DFT results

optB88-vdW//r2SCAN+rVV10 run on clean TiN(100) surface, reaction Mo(cht)(CO)3 → C10H7MoO3* + H* (by C-H scission, on the surface's metal atoms; Mo(cht)(CO)3 = tricarbonyl(cycloheptatriene)molybdenum) at a full inhibitor layer of pyridine (bound by pyridine → C5H4N* + ½ H2; 4.5 per nm²), 1.78 nm² of surface per supercell (remark: not checked against measurements; other bonds change too) finished: ΔE_rxn (separated reactants → adsorbed products) = 0.92 eV
rev-vdW-DF2//r2SCAN+rVV10 run on (101) surface of α-cristobalite SiO2 at a coverage of 4.9 OCH3 nm⁻², reaction Ru(tmm)(CO)3 → Ru(tmm)(CO)2* + CO (Ru(tmm)(CO)3 = tricarbonyl(trimethylenemethane)ruthenium), 1.63 nm² of surface per supercell (remark: not checked against measurements) finished: ΔE_rxn (separated reactants → adsorbed products) = 1.19 eV, E(separated products) − E(separated reactants) = 1.29 eV, product desorption energy = 0.10 eV
ωB97M-V//r2SCAN+rVV10 run on a-HfO2 slab with 6.7 surface OH per nm², reaction SiMe3(NHSiMe3) → SiMe3* + NHSiMe3* (with one of the surface's OH pulled off it and onto the Si, so that the unit has no bond to the surface; SiMe3(NHSiMe3) = hexamethyldisilazane), 1.19 nm² of surface per supercell (remark: not checked against measurements; a product has no bond to the surface, and might desorb; one patch of a glass that a learned potential made) finished: ΔE_rxn (separated reactants → adsorbed products) = -0.88 eV
RPBE//r2SCAN+rVV10 run on clean Cu(111) surface, reaction C4H7O2* → C4H7O* + O* at a full inhibitor layer of butanoic acid (bound by nPrCOOH → C4H7O2* + ½ H2; 6.1 per nm²), 1.48 nm² of surface per supercell (remark: r2SCAN+rVV10 missed its lab check on layers' densities and losses; the products may lie far above their lowest places) finished: E_rxn, adsorbed final state = 2.21 eV